Within PBEsol ΔSCF on r2SCAN+rVV10 geometries, an O atom (bonded to C and Si, and to Ga of the surface) of intact adsorbed Si(OEt)4 on amorphous InGaZnO4 with 6.9 OH per nm² (coverage 0.86 per nm²) (remark: not checked against measurements; one small patch, and a learned potential made the glass; the surface is metastable, as it has a lower form; partly dissociated, with a bond stretched by over 18%; a bond of the surface opens) is found to have an O 1s binding energy shift vs. O bound to C and Si in gaseous Si(OEt)4 of -1.05 eV. Within PBEsol ΔSCF on r2SCAN geometries, Sb_{Si} in alpha-quartz SiO₂ in P3₂21 (charge +1, atom: O with 1 Si at 1.67 Å and 1 Sb at 1.85 Å, 1.9 Å from the defect) (remark: such values missed their lab check) is found to have an O 1s core-level shift (CLS) referenced to the ideal bulk crystal of 1.40 eV.